Formula	Symmetry	Case	Method	Remark	Result
3R-MoS2	R3m	interstitial Pt	r²SCAN+rVV10	a lower state may be missing; the spin is unsure	unpaired-electron count n_unp at a net charge of +1 1; unpaired-electron count n_unp at a net charge of 0 0.0; m_loc(Pt), q = +1, PAW-sphere projection 0.18 μ_B
InF₃(011̄2) surface	-	ligand transfer F* + SiCl4 → Cl* + SiFCl3, which hands Cl to a top In atom (originally bonded to 6 F; already with 1 Cl in place of as many F), 1.17 nm² surface cell	HSE06-D3(BJ)//r²SCAN+rVV10	not checked against measurements; other bonds change too	energy change from the separated reactants to the products as adsorbed, desorption not included -0.87 eV